| Formula | System | Theory | Remark | Lower limit of log10 of the uptake rate on Cu(111) over that on H-terminated cristobalite at 150 °C | Lower limit of log10 of the uptake rate on Cu(111) over that on H-terminated cristobalite at 250 °C | Lower limit of log10 of the uptake rate on Cu(111) over that on H-terminated cristobalite at 350 °C | Upper limit of log10[r(Cu(111))/r(H-terminated cristobalite)] at 150 °C | Upper limit of log10[r(Cu(111))/r(H-terminated cristobalite)] at 250 °C | Upper limit of log10[r(Cu(111))/r(H-terminated cristobalite)] at 350 °C |
|---|---|---|---|---|---|---|---|---|---|
| bare Cu(111) versus α-cristobalite SiO2(101) with 4.9 Si-H per nm² | initial uptake of methoxo(methyl)bis(methylcyclopentadienyl)hafnium with no inhibitor, precursor at 10 Pa | transition-state theory on r2SCAN+rVV10 (no better than guessing on published processes) | this method missed its lab check on sticking probabilities; first steps on ideal surfaces, not a film's selectivity; the limits are for a further step that takes 1 s or no time; this approach missed its lab check on selectivity; uptake on Cu(111) may be too high | 10.2 | 8.2 | 7.0 | 22.7 | 19.1 | 16.2 |